Calculated properties

crystal  space group  method  remark  formation energy per atom [eV per atom]
VHf<sub>4</sub>S<sub>4</sub>Se<sub>6</sub>  P3m1, #156  PET-OMat-S (machine-learned potential)  doubtful: it includes the strain energy of another functional's geometry  -1.2